| Formula | Case | Functional | Remark | IR intensity gained per cell (single-line equivalent at equal height) [km/mol] |
|---|---|---|---|---|
| TiN(111) with 1 ML O in the next-layer N positions and H on one third of the O | gain peak (mostly the antisymmetric C-H stretch of CH3 bonded to Si) in the infrared difference spectrum (after less before, reacting groups only, field normal to the surface, 20 cm-1 line width) of the step O-H* + SiMe3(NMe2) → O-SiMe3* + HNMe2, 0.9 nm² surface cell | r²SCAN+rVV10 | not checked against measurements; an idealized termination; the product may have lower forms | 6.0 |
| bare β-Ga2O3(010) | gain peak (mostly the antisymmetric deformation of CH3 bonded to N) in the infrared difference spectrum (after less before, reacting groups only, field normal to the surface, 20 cm-1 line width) of the step SiMe3(NMe2) → SiMe3* + NMe2*, 1.4 nm² cell | r²SCAN+rVV10 | not checked against measurements; the product may have lower forms | 6.4 |
| amorphous Si3N4 with surface NH2 (4.3 nm⁻²) and NH (4.3 nm⁻²) | gain peak (mostly the symmetric N-H stretch of weakly hydrogen-bonded NH2 bonded to Si) in the infrared difference spectrum (after less before, reacting groups only, field normal to the surface, 20 cm-1 line width) of the step N-H* + SiMe3(NMe2) → N-SiMe3* + HNMe2, 1.2 nm² surface cell | r²SCAN+rVV10 | not checked against measurements; one small patch, and a learned potential made the glass; the product may have lower forms | 3.1 |
| (NH2 + H)/GaN(10-10) at full coverage (one NH2 atop each surface Ga, one H atop each surface N) | gain peak (mostly the N-H stretch of weakly hydrogen-bonded NH bonded to three Ga) in the infrared difference spectrum (after less before, reacting groups only, field normal to the surface, 20 cm-1 line width) of the step N-H* + SiMe3(NMe2) → N-SiMe3* + HNMe2, 1.0 nm² surface cell | r²SCAN+rVV10 | not checked against measurements; the product may have lower forms | 4.6 |
| hydroxylated m-HfO2(-111) (2.3 terminal OH and 2.3 μ-OH per nm²) | gain peak (mostly the symmetric C-H stretch of CH3 bonded to C; the higher in wavenumber of 2 such) in the infrared difference spectrum (after less before, reacting groups only, field normal to the surface, 20 cm-1 line width) of the step O-H* + GaEt3 → O-GaEt2* + C2H6, 1.3 nm² surface cell | r²SCAN+rVV10 | not checked against measurements; the product may have lower forms | 1.3 |
| OH-functionalized 4H-SiC(0001) with one group per top-layer Si atom | gain peak (mostly the O-H stretch of hydrogen-bonded OH bonded to Si; the 2nd highest in wavenumber of 3 such) in the infrared difference spectrum (after less before, reacting groups only, field normal to the surface, 20 cm-1 line width) of the step O-H* + HfCl4 → O-HfCl3* + HCl, 1.0 nm² surface cell | r²SCAN+rVV10 | not checked against measurements; an idealized termination; the product may have lower forms | 230 |
| bare (100)-oriented Cu | gain peak (mostly the umbrella of CH3 bonded to Si) in the infrared difference spectrum (after less before, reacting groups only, field normal to the surface, 20 cm-1 line width) of the step SiMe3(NMe2) → SiMe3* + NMe2*, 1.0 nm² surface cell | r²SCAN+rVV10 | not checked against measurements; the product may have lower forms | 1.3 |
| zincblende ZnS(110) surface with one H2S adsorbed per surface Zn atom and 1/3 of the molecules dissociated to SH + H | gain peak (mostly the antisymmetric S-H stretch of hydrogen-bonded SH2 bonded to Zn) in the infrared difference spectrum (after less before, reacting groups only, field normal to the surface, 20 cm-1 line width) of the step S-H* + MoO2Cl2 → S-MoO2Cl* + HCl, 1.2 nm² surface cell | r²SCAN+rVV10 | not checked against measurements; the product may have lower forms | 15 |
| α-cristobalite SiO2(101) surface with 4.9 single silanol groups per nm² | gain peak (mostly the O-H stretch of OH bonded to Mg and Si) in the infrared difference spectrum (after less before, reacting groups only, field normal to the surface, 20 cm-1 line width) of the step Mg-O-H* + HfCl4 → Mg-O-HfCl3* + HCl (earlier: MgCp2 binds at O-H and loses Cp as CpH, then H2O replaces the grafted group's Cp with OH, releasing CpH), 1.6 nm² surface cell | r²SCAN+rVV10 | not checked against measurements; other bonds also changed, which the equation doesn't show; the product may have lower forms | 3.0 |
| hydroxylated bixbyite-type Y2O3(111) (3.1 bridging OH nm⁻²) | gain peak (mostly the antisymmetric deformation of CH3 bonded to Si; the lower in wavenumber of 2 such) in the infrared difference spectrum (after less before, reacting groups only, field normal to the surface, 20 cm-1 line width) of the step O-H* + SiMe3(NMe2) → O-SiMe3* + HNMe2, 1.9 nm² surface cell | r²SCAN+rVV10 | not checked against measurements; the product may have lower forms | 3.6 |
| bare rutile TiO2(110) | gain peak (mostly the Mo-O stretch of O bonded to Mo) in the infrared difference spectrum (after less before, reacting groups only, field normal to the surface, 20 cm-1 line width) of the step MoO2Cl2 → MoO2Cl* + Cl*, 1.1 nm² surface cell | r²SCAN+rVV10 | not checked against measurements; the product may have lower forms | 78 |